Crystal; Space group; Case; measured; Theory; Remark; Result
CaMn₂As₂; #164; +3% biaxial strain in the (0001) plane; -; r2SCAN; not the ground state; V/N 23.4 Å³ per atom
Zn₂RuGa₃; #166; -; -; r2SCAN; -; bulk resistivity × MFP, c direction 21.41 10⁻¹⁶ Ω m²
LuSb₂O₄Cl; #123; +1.6% biaxial strain in the (100) plane; -; PBEsol; -; V/N 15.3 Å³ per atom
MnPtO₄; #109; -; -; PBEsol; not the ground state; formation energy from the elements -1.14 eV per atom
Ti2Bi; I4/mmm; +2% biaxial strain in the (100) plane; -; r2SCAN; -; "c 14.55 Å; ρ_calc 8.154 g/cm³; average nearest-neighbor distance ⟨d_NN⟩ 2.922 Å; shortest bond length from Bi to its first coordination sphere 2.923 Å; distance from bismuth to the furthest atom in its first coordination sphere 3.006 Å; lattice strain perpendicular to the (100) planes -2.796 %"
Li₃AgTe; #176; -; -; PBEsol; -; V/N 21.7 Å³ per atom
thortveitite-type indium germanate; #12; -; -; PBEsol; -; "lowest ω_opt(Γ) (< 0 if imaginary) -65.98 cm^-1; mean clamped-ion dielectric constant 3.995; static refractive index n(0) averaged over directions 1.999"
Li3BiS4; I-42m; -; -; WC; -; "m_h* (harmonic average over directions) 0.576 m_0; highest phonon frequency at q = 0 for the cell used in the calculation 426.0 cm^-1"
ZrTi2InC; P4/mmm; -; -; PBEsol; -; lowest ω_opt(Γ) (< 0 if imaginary) 123.5 cm^-1
CsK₃Pb₄O₆; #146; -; -; HSE06; -; theoretical energy band gap 2.55 eV
Hf2SnSiO8; Cmm2; -; -; PBEsol; -; V/N 11.2 Å³ per atom
La₂Al₂Se₃S; #8; -; -; HSE06; -; theoretical energy band gap 0.69 eV
Sc₂TiGaC; #123; -; -; WC; -; V/N 16.2 Å³ per atom
Zn₂GaPN₄; #82; -; -; PBEsol; without LO-TO splitting; maximum zone-center phonon frequency (no LO-TO splitting) 869 cm^-1
Rb₃TlCl₄; #139; -1.5% biaxial strain in the (100) plane; -; r2SCAN; -; "lowest ω_opt(Γ) (< 0 if imaginary) 10.06 cm^-1; mean clamped-ion dielectric constant 2.693; static refractive index n(0) averaged over directions 1.641"
In₂NSb; #160; -; -; r2SCAN; -; "ρ_calc 6.290 g/cm³; average nearest-neighbor distance ⟨d_NN⟩ 2.349 Å; cell parameter a 3.956 Å; c 21.35 Å; average Sb-site bond length (4 nearest neighbors) 2.799 Å"
gold; #225; -; resistivity 2.22 μΩ cm (293 K); r2SCAN; -; electrical resistivity at 300 K 2.9 uOhm cm
yttrium niobate; #13; -; -; HSE06; doubtful: it includes the strain energy of another functional's geometry; ΔE (vs. I41/a phase) -1.70 meV/atom
Sr₂AuAs; #160; -; -; r2SCAN; -; electron effective mass m* 0.42 m_0
K₃AgCl₄; #65; -; -; r2SCAN; -; formation energy from the elements -1.81 eV per atom
CdGaPSe; #160; -; -; PET-MAD-S 1.6 (machine-learned potential); -; incompressibility 62 GPa
In2ZnZrN4; Pm; -; -; HISS; -; theoretical energy band gap 2.43 eV
W₃Si₄; #139; -; -; optPBE-vdW; -; formation energy from the elements -0.18 eV per atom
GeSbO2I; I4mm; -; -; SevenNet-0 (machine-learned potential); -; V/N 20.0 Å³ per atom
TiSiC₂; #156; -; -; r2SCAN; -; theoretical energy band gap 1.25 eV
V3W5; Im-3m; +0.75% biaxial strain in the (110) plane; -; PET-OMat-S (machine-learned potential); -; lowest ω_opt(Γ) (< 0 if imaginary) 139.0 cm^-1
AuGaS₂; #166; -; -; PBEsol; -; "elastic modulus C13 55.09 GPa; elastic modulus C33 328.4 GPa; elastic modulus C44 8.51 GPa; ν_H 0.370"
AgNi₂In; #194; -; -; PBEsol; doubtful; electrical resistivity at 300 K 13.0 uOhm cm
SrAlPdGe₂; #119; -; -; PBEsol+DMFT; -; "largest lasting magnetic moment of any d shell in the paramagnetic regime 0.007 Bohr magnetons; largest equal-time local magnetic moment of any d shell 0.682 Bohr magnetons; quasiparticle mass enhancement 1.006"
CoCuPt8; Cmmm; -; -; HSE06; -; net magnetization 0.58 μ_B/atom
CaMg₂Au₂; #139; -; -; PBEsol; -; "electronic density of states near the Fermi level (within about 0.2 eV) 0.446 states/eV per atom; Voigt–Reuss–Hill shear modulus 18.93 GPa; VRH Young's modulus 51.54 GPa; elastic modulus C11 70.48 GPa; elastic modulus C12 52.49 GPa; elastic modulus C13 52.31 GPa"
BaAgAuSiSe₄; #5; -; -; SCAN; doubtful: it includes the strain energy of another functional's geometry; enthalpy of mixing ΔH_mix from the I222 end members BaAu₂SiSe₄ and BaAg₂SiSe₄ 1.413 meV/atom